Calculated properties

When SrPbSn2O6 in I-42m (-1.5% uniaxial strain along [110], other dimensions held) is calculated with GGA-PBE, the average nearest-neighbour interatomic distance is 2.180 angstrom, the minimum first-shell distance around Sn is 2.058 angstrom and the maximum distance from Sn to its first-shell neighbors is 2.096 angstrom.
We ran GGA-PBEsol on RuIr in #166 (on the lattice of RuNi) and found that its average nearest-neighbour interatomic distance is 2.557 angstrom and its ⟨dNN⟩ (Ir site, 12-fold coordination) is 2.572 angstrom.
We ran PBE+D3(BJ) on GeSSe in #156 (on the lattice of SnSSe) and found that its average nearest-neighbour interatomic distance is 2.569 angstrom and its ⟨dNN⟩ (Ge site, 6-fold coordination) is 2.581 angstrom.
When Sc4TiN4P in #8 (-4.5% biaxial strain in the (100) plane, other dimensions held) is calculated with GGA-PBEsol, the average nearest-neighbour interatomic distance is 2.135 angstrom, the minimum first-shell distance around Sc is 2.078 angstrom and the maximum distance from Sc to its first-shell neighbors is 2.430 angstrom.
We ran GGA-PBE on a sheet of Bi2SeTe2 and found that its average nearest-neighbour interatomic distance is 3.044 angstrom, its thickness d from the bottommost to the topmost atom is 7.431 angstrom, its cell length a is 4.351 angstrom and its ⟨dNN⟩ (Bi site, 6-fold coordination) is 3.132 angstrom.
When PdMoSe4 in #10 (on the lattice of PtMoSe4) is calculated with r2SCAN+rVV10, the average nearest-neighbour interatomic distance is 2.532 angstrom and the ⟨dNN⟩ (Pd site, 6-fold coordination) is 2.547 angstrom.
We ran GGA-PBEsol on In4GaAlP6 in #8 (+2.25% shear strain between [001] and [010]) and found that its average nearest-neighbour interatomic distance is 2.459 angstrom, its minimum first-shell distance around Ga is 2.393 angstrom and its maximum distance from Ga to its first-shell neighbors is 2.398 angstrom.